Simulation summary

Q: What does r²SCAN+rVV10 give for ordered Hg0.5Zn0.5As2 (No. 76)?
A: The shear modulus is 28 GPa and the elastic modulus (E) is 73 GPa.